DFT results

a bilayer of α-In2Se3-type In2S3 (fourfold side down) on α-In2Se3-type In2S3 (fourfold side up) in AcBbA AcCbA stacking, sites lettered from the bottom, anions in capitals by optB86b-vdW (remark: not checked against measurements; a layer's own planes slip at some shifts, so it may keep its form only by symmetry; sensitive to the choice of valence shells) → energy relative to AcBbA BaAcB stacking 90.21 meV per unit cell, vertical distance between the nearest atomic planes of adjacent layers 3.683 Å
bilayer of α-In2Se3-type Ga2Se3 (fourfold side down) on α-In2Se3-type Ga2Se3 (fourfold side up) in AcBbA CbBaC stacking, sites lettered from the bottom, anions in capitals by optB86b-vdW (remark: not checked against measurements; sensitive to the choice of valence shells) → energy relative to AcBbA BaAcB stacking -6.19 meV per unit cell, vertical distance between the nearest atomic planes of adjacent layers 3.173 Å
a bilayer of α-In2Se3 (fourfold side down) on α-In2Se3 (fourfold side up) with its upper layer shifted 5/6 of the cell's long diagonal from AcBbA AcCbA stacking, sites lettered from the bottom, anions in capitals, AcBbA BaAcB is at 1/3 by r2SCAN+rVV10 (remark: not checked against measurements) → energy relative to AcBbA BaAcB stacking 52.43 meV per unit cell, vertical distance between the nearest atomic planes of adjacent layers 3.462 Å